First-principles data

According to SevenNet-l3i5 (machine-learned potential), ZrV2N (P4/nmm) has a shear modulus (Hill average) of 63.80 GPa, a Young's modulus (Hill average) of 171.1 GPa, an elastic constant C11 of 323.1 GPa, an elastic constant C12 of 178.3 GPa, an elastic constant C13 of 94.24 GPa and an elastic constant C33 of 264.4 GPa.